Simulation summary

Q: What does r2SCAN meta-GGA give for tetragonal NbNi₂Zn₃(101) (space group No. 123) (10.9 Å thick layer)?
A: The mean distance to the nearest neighbour is 2.488 Å, the distance between the film's outermost nuclei is 9.844 Å and the shortest distance between two atoms is 2.361 Å.

Task: estimate the DFT (PBEsol) result for a slab cut parallel to the (001) plane of Ta₂W₃ (t_film ≈ 8 Å, surface ∥ parent {100}_cubic, outermost W → Mo).
Answer: mean distance to the nearest neighbour 2.686 Å, height between the outermost atoms 6.070 Å and distance from a replaced site to the nearest atom of the rest of the film 2.662 Å

Task: estimate the DFT (PBEsol) result for tetragonal Co₄Pt(110) (space group No. 87) (4.0 Å thick layer).
Answer: mean distance to the nearest neighbour 2.370 Å, distance between the film's outermost nuclei 2.938 Å and shortest distance between two atoms 2.340 Å

Task: estimate the r2SCAN meta-GGA result for the (110) surface of LiNbFeSn (space group F-43m) (6.5 Å film).
Answer: mean distance to the nearest neighbour 2.615 Å, distance between the film's outermost nuclei 6.925 Å and shortest distance between two atoms 2.498 Å

Q: What does r2SCAN meta-GGA give for tetragonal C₅HfNbTi₃(110) (space group No. 107) (4.4 Å thick layer)?
A: The mean distance to the nearest neighbour is 2.120 Å, the distance between the film's outermost nuclei is 2.263 Å and the shortest distance between two atoms is 2.075 Å.

Task: estimate the HSE06 hybrid DFT result for orthorhombic perovskite F₃FeNa(100) (8.5 Å thick layer).
Answer: mean distance to the nearest neighbour 2.033 Å, distance between the film's outermost nuclei 7.502 Å and shortest distance between two atoms 1.898 Å

Q: What does DFT (PBEsol) give for a slab cut parallel to the (110) plane of AuMgSb (approximately 11 Å thick, indexed in the ordered unit cell, with Zn on the outermost Mg sites)?
A: The mean distance to the nearest neighbour is 2.709 Å, the height between the outermost atoms is 9.574 Å and the distance from a replaced site to the nearest atom of the rest of the film is 2.620 Å.

Task: estimate the r2SCAN meta-GGA result for cubic MnV₃(110) (space group No. 225) (6.1 Å thick layer).
Answer: mean distance to the nearest neighbour 2.463 Å, distance between the film's outermost nuclei 4.267 Å and shortest distance between two atoms 2.399 Å